Simulation summary

1. hexagonal Mn5Si3 (space group P63/mcm), (10-10) surface: r2SCAN E_surf 2.1 J/m2
2. SrAlSiN3 (space group Cc), (010) surface: r2SCAN E_surf 1.5 J/m2
3. (100) Sc3AsTe3 surface (space group P21/m): r²SCAN+rVV10 E_surf 0.5 J/m2
4. (023) AgTe5 surface (space group Cmcm): r²SCAN+rVV10 E_surf 0.4 J/m2
5. Fe2CoB2 (space group P4/mbm), (111) surface: r2SCAN E_surf 2.9 J/m2
6. (011) HfVMo surface (space group Imma): r2SCAN E_surf 2.8 J/m2
7. (111) Cu2SiSe3 surface (space group Cc): r²SCAN+rVV10 (remark: may be polar) E_surf 0.6 J/m2
8. (113) MgFePt6 surface (space group P4/mmm): r2SCAN E_surf 1.9 J/m2
9. (100) Hf2CoAs surface (space group P21/m): r2SCAN E_surf 1.6 J/m2
10. (201) CF4 surface (space group C2/c): r²SCAN+rVV10 E_surf 0.1 J/m2
11. (110) YIn2Sn surface (space group P4/mmm): r²SCAN+rVV10 E_surf 0.9 J/m2
12. Na3SbTe3 (space group P213), (100) surface: r2SCAN (remark: perhaps lowered by a distortion) E_surf 0.3 J/m2